According to r2SCAN+rVV10, VTaS$_2$Se$_2$ (space group P3m1) (on the lattice of TaReS2Se2) has an electronic DOS in a window of about ±0.2 eV centered on the Fermi energy of 0.442 states/eV per atom, a spin polarization P close to the Fermi level of 13.76 % and a largest on-site spin moment of 1.064 Bohr magnetons. At the DFT-PBEsol level, Cd$_3$S$_2$Se (space group P2/m) shows a calculated band gap of 0.00 eV. At the optB88-vdW level, fcc nickel shows a magnetization M of 0.61 μB/atom. Measurements on it find a saturation moment per atom of 0.6 μB (fcc). According to DFT-PBEsol, MnFe3Ni3Co (space group Pmm2) (at 9 GPa) has a magnetization M of 1.57 μB/atom. According to MACE-MPA-0+D3(BJ) (machine-learned potential), Al4NPAs2 (space group I-4) has a mean atomic volume of 18.2 Å³/atom. At the DFT-PBE level, In$_2$Co$_9$Y (space group P4/mbm) shows a mean atomic volume of 13.7 Å³/atom. At the DFT-PBE level, Mo$_2$W (space group P$\bar{3}$m1) (+1.5% uniaxial strain along [0001]) shows a mean atomic volume of 16.0 Å³/atom. At the mBJ level, NaLaTi$_2$O$_6$ (sodium lanthanum titanate) (space group I$\bar{4}$2m) shows a calculated band gap of 3.00 eV. According to DFT-PBE, TaVC$_2$ (space group R$\bar{3}$m) (+1% biaxial strain in the (10-10) plane) has a calculated band gap of 0.00 eV. According to DFT-PBEsol, MoTaCSi (space group R3m) has an electronic DOS in a window of about ±0.2 eV centered on the Fermi energy of 0.765 states/eV per atom and a mean Fermi velocity ⟨v$_F$⟩ of 3.919 10⁵ m/s. According to DFT-PBEsol, Pb2SSe (space group R-3m) (at 3 GPa) has a lowest zone-center optical phonon frequency (negative if imaginary) of 61.63 cm-1. According to DFT-PBE, CuCo (space group R$\bar{3}$m) (+0.75% uniaxial strain along [11-20]) has a lattice parameter c of 12.70 angstrom, a D$_{calc}$ of 8.864 g/cm3, a mean nearest-neighbour (NN) spacing of 2.495 angstrom, a minimum first-shell distance around Co of 2.495 angstrom, a largest Co–ligand distance in the first coordination shell of 2.565 angstrom and a mean transverse normal strain of -0.226 %.